Computed values

Compound & Space group & Functional & Remark & Result \\
\hline
Bi₂WO₆ & Aea2, no. 41 & r2SCAN & has imaginary modes & largest imaginary phonon frequency -36 cm-1; phonon cutoff frequency 989 cm-1 \\
Ca₆InN₅ & P6₃/mcm, no. 193 & r2SCAN & has imaginary modes & largest imaginary phonon frequency -75 cm-1; phonon cutoff frequency 715 cm-1 \\
SrCoTeO₅ & C2/c, no. 15 & r2SCAN+U & has imaginary modes & largest imaginary phonon frequency -18 cm-1; phonon cutoff frequency 786 cm-1 \\
Ca₂FeMoO₆ & C2/m, no. 12 & r2SCAN+U & has imaginary modes & largest imaginary phonon frequency -123 cm-1; phonon cutoff frequency 764 cm-1 \\
Ba₆Zn₇F₂₆ & C2/m, no. 12 & r2SCAN & has imaginary modes & largest imaginary phonon frequency -52 cm-1; phonon cutoff frequency 496 cm-1 \\
KSn₂(AsO₄)₃ & R3̄c, no. 167 & r2SCAN & has imaginary modes & largest imaginary phonon frequency -87 cm-1; phonon cutoff frequency 1013 cm-1; ω_LO,max at Γ 1013 cm-1 \\
cubic perovskite LaCrO₃ & - & r2SCAN+U & has imaginary modes & largest imaginary phonon frequency -199 cm-1; phonon cutoff frequency 819 cm-1; ω_LO,max at Γ 748 cm-1 \\
AgGaCr2O8 & P-3 & r2SCAN & has imaginary modes & largest imaginary phonon frequency -89 cm-1; phonon cutoff frequency 1042 cm-1; ω_LO,max at Γ 1041 cm-1 \\